Crystal; Case; Theory; Remark; Result
α-cristobalite SiO2(101) with 4.9 single silanols per nm²; "surface O atom (bonded to Si, and to Hf of the adsorbate; 0.2 Å below the adsorbate-free surface's top heavy atom) beside the adsorbed product of the step O-H* + HfCp(NMe2)3 → O-Hf(C5H5)(NMe2)2* + HNMe2, coverage 0.61 per nm²"; r2SCAN ΔSCF on r2SCAN+rVV10 geometries; "its lab check passed, but had no case like this; the product may have lower forms"; "BE(O 1s) relative to E_vac of the surface prior to adsorption (single-line experimental calibration) 536.53 eV; O 1s relative binding energy (substrate line set to zero) -1.44 eV; initial-state contribution to the O 1s core-level shift relative to the substrate peak -0.71 eV; core-hole screening contribution to the O 1s BE shift relative to the substrate signal -0.73 eV"
pristine rutile TiO2(110); "surface O atom (bonded to 3 Ti, and to Hf of the adsorbate; 1.1 Å below the adsorbate-free surface's top heavy atom) beside the adsorbed product of the step Hf(NMe2)4 → Hf(NMe2)3* + NMe2*, coverage 0.87 per nm²"; r2SCAN ΔSCF on r2SCAN+rVV10 geometries; "its lab check passed, but had no case like this; the product may have lower forms"; "BE(O 1s) relative to E_vac of the surface prior to adsorption (single-line experimental calibration) 536.29 eV; O 1s relative binding energy (substrate line set to zero) 0.23 eV; initial-state contribution to the O 1s core-level shift relative to the substrate peak 0.07 eV; core-hole screening contribution to the O 1s BE shift relative to the substrate signal 0.16 eV"
hydrogen-terminated silicon (110) with one hydrogen atom on each outermost silicon atom; "O atom (in C5H9O2; bonded to C, and to Si of the surface; accepting an H bond from O) of reacted acetylacetone (enol) (turned into C5H9O2 (with H from the slab, on Si)), coverage 0.80 per nm²"; PBEsol ΔSCF on r2SCAN+rVV10 geometries; other products may be lower; BE(O 1s) relative to E_vac of the surface prior to adsorption (single-line experimental calibration) 536.28 eV
4H-SiC(0001):H (one H on every first-layer Si); "O atom (in H3O4Ru; bonded to Ru) of reacted RuO4 (split into ORu (on C and Si) and 3 × OH (with H from the slab, on Si)), coverage 1.02 per nm²"; HSE06 ΔSCF on r2SCAN+rVV10 geometries; "its lab check passed, but had no case like this; other products may be lower"; BE(O 1s) relative to E_vac of the surface prior to adsorption (single-line experimental calibration) 533.94 eV
Mo(110)-(2×1) with 0.5 ML of O in threefold hollow sites; "surface O atom (bonded to 3 Mo, and to Al of the adsorbate; 0.2 Å above the adsorbate-free surface's top heavy atom; one of 2 alike) beside reacted AlMe2Cl (split into CH3AlCl (on Mo and O) and CH3 (on Mo)), coverage 0.89 per nm²"; RPBE ΔSCF on r2SCAN+rVV10 geometries; "its lab check passed, but had no case like this; other products may be lower"; O 1s XPS peak position on a Fermi-referenced binding-energy scale calibrated with one measured line 530.95 eV
bare RuAl(110); O atom (bonded to C) of intact adsorbed CO, coverage 1.00 per nm²; RPBE ΔSCF on r2SCAN+rVV10 geometries; its lab check passed, but had no case like this; O 1s XPS peak position on a Fermi-referenced binding-energy scale calibrated with one measured line 531.74 eV
bare W(110); "O atom (in CO; bonded to C, and to W of the surface) of reacted tricarbonyl(1,3-cyclohexadiene)ruthenium (split into C8H8O2Ru (on W) and CO (on W)), coverage 0.88 per nm²"; RPBE ΔSCF on r2SCAN+rVV10 geometries; "its lab check passed, but had no case like this; other products may be lower"; O 1s XPS peak position on a Fermi-referenced binding-energy scale calibrated with one measured line 531.02 eV
pristine MgO(100); "surface O atom (bonded to 4 Mg, and to Zr of the adsorbate; 0.6 Å above the adsorbate-free surface's top heavy atom) beside intact adsorbed ZrCp(NMe2)3, coverage 0.71 per nm²"; PBEsol ΔSCF on r2SCAN+rVV10 geometries; "its lab check passed, but had no case like this; a bond of the surface opens"; "BE(O 1s) relative to E_vac of the surface prior to adsorption (single-line experimental calibration) 534.08 eV; O 1s relative binding energy (substrate line set to zero) 0.04 eV"